Computed values

Zr2PtS2Se4 (P3m1) / mBEEF (remark: doubtful: it includes the strain energy of another functional's geometry) / ΔH<sub>f</sub>: -1.2 eV per atom
ordered Mg<sub>0.25</sub>Zn<sub>0.75</sub>Ni (P4/mmm) / r2SCAN+SOC / calculated band gap E<sub>g</sub>: 0.0 eV
BaSrAg2Au2Sn2Se8 (P2), +1% biaxial strain in the (001) plane / HSE06 / calculated band gap E<sub>g</sub>: 1.1 eV
Pd<sub>2</sub>Pt<sub>6</sub>Zr (Imm2) / r²SCAN / ΔH<sub>f</sub>: -0.5 eV per atom
L12 TiCo<sub>3</sub>, (110)-plane biaxial strain: +3% / WC / near-Fermi-level density of states (DOS, window half-width ≈ 0.2 eV): 1.203 states/eV per atom / average v<sub>F</sub>: 2.310 10⁵ m/s / spin polarisation of the electronic states near the Fermi level: -67.28 % / largest local magnetic moment (spin contribution): 1.134 μB
cubic perovskite cesium manganese chloride / r²SCAN / ΔH<sub>f</sub>: -1.9 eV per atom; vs measured: CsMnCl3 (CsMnCl3-I, rhombohedral, R-3m): formation enthalpy -228.8 kcal/mol (298 K, solution calorimetry)
Pb4MnSe2Te3 (I4mm), +1.2% biaxial strain in the (001) plane / HSE06 (remark: not the ground state) / length of lattice vector a: 4.505 Å / c lattice constant: 31.24 Å / density ρ: 7.462 g/cm^3 / average nearest-neighbor distance: 2.969 Å / shortest bond length from Mn to its first coordination sphere: 2.639 Å / longest Mn bond length in the first coordination shell: 3.193 Å
Mo<sub>6</sub>C<sub>5</sub> (C2/m) / SG4 / ΔH<sub>f</sub>: 0.0 eV per atom
Pt<sub>2</sub>In<sub>3</sub> (P-3m1), uniaxial strain ∥ [11-20]: -1% / r²SCAN (remark: doubtful) / total energy per atom referenced to zero strain: 0.564 meV atom⁻¹
CoNi (R-3m) / PBEsol+DMFT / maximum long-time d-shell magnetic moment in the paramagnetic phase: 0.938 μB / instantaneous d-shell moment (maximum over sites): 1.660 μB / m*/m<sub>band</sub>: 2.366
C12H16CdN2S8 (C2/m) / r2SCAN+D3(BJ) / length of lattice vector a: 16.66 Å / cell parameter along the b axis: 7.869 Å / c lattice constant: 9.342 Å / density ρ: 1.750 g/cm^3 / average nearest-neighbor distance: 1.313 Å / β (conventional cell): 120.3 °
TaNi<sub>7</sub> (Fm-3m) / SevenNet-0 (machine-learned potential) / softest optical mode frequency at q = 0 (negative if unstable): 77.92 cm⁻¹
CrPd<sub>6</sub>Zn (P4/mmm), ++− spin pattern / PBEsol (remark: doubtful) / ΔE relative to the FM-initialised state: -29.38 meV per Cr atom
Ca<sub>5</sub>PdCd<sub>4</sub> (P4/mmm) / PET-OMAD-S (machine-learned potential) (remark: without LO-TO splitting) / top zone-centre optical mode: 214 cm⁻¹
ZrFe<sub>2</sub>Ge (Fm-3m) / TASK (remark: doubtful) / CBM effective mass: 1.00 m0
ScCrFe2C (P4/mmm) / PET-OMat-S (machine-learned potential) (remark: without LO-TO splitting) / top zone-centre optical mode: 658 cm⁻¹
TaAsTe (P4/nmm) / rMS-RPBEl (remark: doubtful: it includes the strain energy of another functional's geometry) / ΔH<sub>f</sub>: -0.1 eV per atom
BaTiPb<sub>2</sub>O<sub>6</sub> (F-43m) / PBEsol (remark: doubtful: two programs disagree under PBEsol) / hole eff. mass (directional harmonic avg.): 1.665 m0
NaBaHfNbO6 (F-43m) / HSE06@PBE / calculated minimum direct band gap: 4.357 eV
In<sub>3</sub>GaAs<sub>3</sub>Sb (Amm2), in the In<sub>3</sub>GaP<sub>3</sub>Sb lattice / HSE06 / bulk modulus B: 80 GPa
InSH (P-6m2), in the ScSH lattice / PET-OMAD-S (machine-learned potential) / bulk modulus B: 190 GPa
SnReS<sub>2</sub>Se<sub>2</sub> (C2/m) / HSE06 / calculated band gap E<sub>g</sub>: 0.0 eV
Al<sub>5</sub>Sb<sub>3</sub>Se<sub>3</sub> (Pmm2), uniaxial strain ∥ [010]: +2.4% / PBEsol / CBM effective mass: 0.19 m0
GeInGaTe4, sheet / HSE06 / calculated band gap E<sub>g</sub>: 0.0 eV